With DFT-r2SCAN, we obtain for a-In-Ga-Zn-O (In:Ga:Zn = 3:1:1) containing an F_i defect (charge -1, as a fluoride ion, with F bonded to In at 2.17 Å, In at 2.29 Å, In at 2.35 Å) (remark: a learned potential made the glass) a largest harmonic vibrational wavenumber with only the defect atoms free to move of 414 cm^-1 and a Bader charge of that F of -0.81 e.

With DFT-r2SCAN, we obtain for a-In-Ga-Zn-O (In:Ga:Zn = 1:1:2) containing an O_i defect (charge -2, as an oxide ion, with O bonded to Ga at 1.82 Å, Zn at 1.89 Å, Zn at 1.98 Å) (remark: a learned potential made the glass) a largest harmonic vibrational wavenumber with only the defect atoms free to move of 660 cm^-1 and a Bader charge of that O of -1.29 e.